a free-standing (001) film of 4 cation layers cut from polar orthorhombic (Pca21) HfO2 (polar axis c, in-plane lattice relaxed, with areas as cut, bare, faces named by its polarization as cut) was studied in r2SCAN on r2SCAN+rVV10 geometries (remark: not checked against measurements; the film left that phase as it relaxed, and what it became depends on the search), where its surface excess energy per unit area relative to the parent crystal, averaged over both sides equals 1.204 J/m², its relative energy with the bulk monoclinic (P21/c) phase set to zero equals 554.1 meV per cation and its vacuum level of the positively polarized surface relative to the negatively polarized surface equals 0.00 eV. a free-standing (111) film of 5 cation layers cut from polar orthorhombic (Pca21) Hf0.5Zr0.5O2 (polar axis c, Hf and Zr in alternate planes, with 2 × (F⁻ added on the positive face and O replaced by F on the negative face) per 45 Å² cell) was studied in one-shot HSE06 on r2SCAN+rVV10 orbitals and geometries (remark: not checked against measurements; includes the effect of the field from its faces' net charge; it may have no barrier to the lower form; only metastable), where its area-normalized excess energy ΔE/2A (average of both faces, relative to the crystal and free HF and H2O at 0 K) equals 0.486 J/m², its excess energy over the bulk monoclinic (P21/c) polymorph and free HF and H2O molecules at 0 K equals 203.7 meV per cation and its energy change relative to the clean slab per surface charge pair added, with HF uptake and H2O release (negative if favourable) equals -2.294 eV. Within HSE06 on r2SCAN+rVV10 geometries, a free-standing (011) slab of nonpolar orthorhombic (Pbcn) ZrO2 with 7 cation layers (indexed on a 5.0 × 5.6 × 5.2 Å cell, bare) (remark: not checked against measurements; the Pbcn crystal isn't quite a minimum; the film left that phase as it relaxed, and what it became depends on the search) is found to have a surface excess energy per unit area relative to the parent crystal, averaged over both sides of 1.530 J/m², a relative energy with the bulk monoclinic (P21/c) phase set to zero of 636.4 meV per cation and an absolute electrostatic potential energy difference between the vacuum regions on either side of the slab of 0.00 eV.